revPBE run on Sn4As3 (R-3m) (remark: the same as without the splitting, since it is a metal in revPBE) finished: ω_max(Γ) with LO-TO splitting = 161 cm-1
B3LYP run on KTaO3 (Pm-3m) finished: ω_max(Γ) with LO-TO splitting = 785 cm-1